Simulation summary

L21 ScPd2Ga by r2SCAN+rVV10 -> surface energy of the lowest termination of the easiest face 1.53 J/m², work function of the lowest termination of the easiest face 4.05 eV